Compound; Functional; Remark; Reaction barrier measured from the adsorbed reactant [eV]
reaction TaH(NH2)Cp2* → TaHCp2* + NH2* on N-terminated ε-TaN(10-11); r²SCAN+rVV10//rev-vdW-DF2; "the same calculation in rev-vdW-DF2 missed its lab check; an adsorbate's ring lies on the surface, and has nearly left its metal"; 1.19